DFT results

According to HISS, V_O with 2 added F near the a-La2O3/a-SiO2 interface (0.5 Å into the a-La2O3 from interface 1) (remark: one site in one model; a metastable level in HSE06; the same calculation in HSE06 missed its lab check) has a (-1/-2) charge transition level above the VBM of amorphous La2O3 of 3.06 eV.